Computed values

According to HISS, a P vacancy near the interface of Al2O3 on In-terminated InP(001) (8.0 Å into the InP from interface 1, the upper cation-terminated (001) face of InP against Al2O3, at a site bonded to 4 In) (remark: one site in one model; a metastable level in HSE06; the same calculation in HSE06 missed its lab check) has a +1/0 CTL relative to the InP VBM of 1.37 eV and a 0/-1 CTL relative to the InP VBM of 1.26 eV.